First-principles data

crystal	space group	system	functional	distance between the Zr-B neighbours that the load stretches most (at 0% shear strain) [Å]	distance between the Zr-B neighbours that the load stretches most (at 1.4% shear strain) [Å]	distance between the Zr-B neighbours that the load stretches most (at 3.5% shear strain) [Å]	distance between the Zr-B neighbours that the load stretches most (at 7% shear strain) [Å]	distance between the Zr-B neighbours that the load stretches most (at 10.5% shear strain) [Å]	distance between the Zr-B neighbours that the load stretches most (at 14% shear strain) [Å]
ZrB2	P6/mmm	AlB2-type structure, in shear on (11-20) along [0001], other stresses relaxed	r²SCAN	2.549	2.565	2.589	2.633	2.679	2.729